Simulation summary

InGaZnO₄ (amorphous), O atom (bonded to 1 In, 1 Ga and 2 Zn; 3.84 Å from the defect) at interstitial H (charge -1; as a hydroxyl; nearest metals Zn at 2.3 Å, Ga at 2.5 Å, Zn at 2.8 Å, Ga at 2.9 Å and Ga at 3.2 Å) | LAK on r2SCAN geometries (remark: such values missed their lab check; a learned potential made the glass; it may ionize in a larger cell; metals trap two of the electrons, and in HSE06 such forms are almost never as stable as charge +1; includes a lasting rearrangement of the glass) | C_Q(¹⁷O) -1.72 MHz